## MgInCoCl6 [#149]
MACE-MPA-0 (machine-learned potential) results
ΔHf: -1.18 eV/atom

## ordered Cs1.5K1.5H2F [#5]
HSE06 results
ΔHf: -1.03 eV/atom

## LiMgSc8Au2Zn4 [#10]
WC results
remark: doubtful: it includes the strain energy of another functional's geometry
ΔHf: -0.38 eV/atom

## MgZrFeGe2 [#12]
HSE06 results
ΔHf: -0.13 eV/atom

## ordered Mg0.5Zn0.25Cd0.25Se0.25Te0.75 [#6]
rSCAN results
remark: doubtful: it includes the strain energy of another functional's geometry
ΔHf: -0.86 eV/atom

## PtTi [#12]
PBEsol results
ΔHf: -0.86 eV/atom

## Sc2Al3SiGe [P-1], P-1 order with 100% unlike pairs
HSE06 results
remark: doubtful: it includes the strain energy of another functional's geometry
ΔHf: -0.54 eV/atom

## ordered Mg0.25Zn0.75WSe4 [#5]
PBEsol results
ΔHf: -0.25 eV/atom